DFT results

Compound  Case  Theory  Remark  Result
H-covered Si(001)-(2×1) with rebonded SB step edges, apart from the reacting sites  reaction AsH2* + H* → AsH* + H2(g) (elimination from an adsorbed fragment; the group's H leaves with the other site's H) at two neighbouring rebonded atoms at a step's foot (Si-AsH2 and Si-H), 4.73 nm² cell  RPBE//r2SCAN+rVV10  not checked against measurements; a spin crossing wasn't calculated; the path's product lies well above the lowest  reverse activation energy from the adsorbed products 0.04 eV
an O vacancy near the interface of HfO2/SiO2 on Si(001)  1.1 Å into the amorphous HfO2 from interface 2, the first interface of SiO2 with HfO2, total charge 0, reaction: the O vacancy + H2 → 2 H on its cations  HISS  one path at one site in one model; the H2 is bound to the site; a doubtful saddle; no saddle lies above both ends; not checked against measurements  reverse energy barrier 2.62 eV
regular Ga-O bond near the a-HfO₂/a-InGaZn₄O₇ interface  2.1 Å into the amorphous InGaZn4O7 from interface 1, total charge 0, reaction: Ga-O + H2 → Ga-H + H-O  RPBE  one path at one site in one model; the products have a lower arrangement; not checked against measurements  reverse energy barrier 0.16 eV; E_FS − E_IS 0.05 eV
bare a-InGaZnO₄  etch step *In + *OH + HBr(g) → *In-Br + H2O(g) (HBr turning OH into H2O, with its Br going to In; once the site has reacted with 1 HBr), 1.16 nm² cell  HSE06-D3(BJ)//r2SCAN+rVV10  not checked against measurements; one patch of a glass that a learned potential made; other bonds change too; the reference surface relaxed to a lower form  reverse activation energy from the adsorbed products 1.43 eV; E_a,overall (largest rise from any state to a later one, incl. desorption) 1.24 eV